DFT results

β-Si3N4(0001) with surface densities of 6.0 nm⁻² for NH2 and 6.0 nm⁻² for NH, band of the antisymmetric C-H stretch of CH2 bonded to two C (mixed with the antisymmetric C-H stretch of CH2 bonded to C and Si; antisymmetric C-H stretch of CH3 bonded to C; one mode per cell) at the reacting site after the step N-H* + Si(nPr)Cl3 → N-Si(nPr)Cl2* + HCl, 1.5 nm² surface cell / rev-vdW-DF2 (remark: such values missed their lab check in r2SCAN+rVV10; the product may have lower forms) / harmonic wavenumber 2978 cm-1
α-quartz silica, nearest-neighbor C_Si–C_O pair, charge +1, C1 symmetry, local vibrational mode: the 2nd highest of 3, shared by the defect's C and C / HSE06 at r2SCAN's lattice (remark: its lab check passed, but had no case like this) / harmonic wavenumber 1517 cm-1
hydroxylated monoclinic HfO2(-111) with terminal and bridging OH densities of 2.3 and 2.3 nm⁻² respectively, band of the symmetric C-H stretch of CH3 bonded to Si (the higher in wavenumber of 2 such; one mode per cell) at the reacting site after the step O-H* + SiMe2(NMe2)2 → O-SiMe2(NMe2)* + HNMe2, 1.3 nm² surface cell / rev-vdW-DF2 (remark: such values missed their lab check in r2SCAN+rVV10; the product may have lower forms) / harmonic wavenumber 2935 cm-1
corundum (alumina), point defect O_i, charge -2, C2 symmetry, local vibrational mode: the 2nd highest of 2, mostly of atoms other than the defect's O / PBEsol at r2SCAN's lattice (remark: its lab check passed, but had no case like this) / harmonic wavenumber (80-site cell, one k-point) 926 cm-1
H-terminated Si(110) (apart from the reaction site), band of the bend of SiH bonded to Ge (mixed with the bend of H bonded to two Si; one mode per cell) at the reacting site after the step SiH2Cl* → SiH* + HCl(g) (at two bonded surface atoms (Ge-SiH2Cl and Ge-H)), 1.3 nm² surface cell / r2SCAN+rVV10 (remark: the product may have lower forms) / harmonic wavenumber 626 cm-1 / harmonic wavenumber with D in place of H 449 cm-1
IGZO in P2/m, nearest-neighbor H_i–Mg_Zn pair, Ga and Zn ordered in rows, charge +1, C1 symmetry, local vibrational mode: the highest of 3, mainly a stretch of O-H / HSE06 at r2SCAN's lattice / harmonic wavenumber 3726 cm-1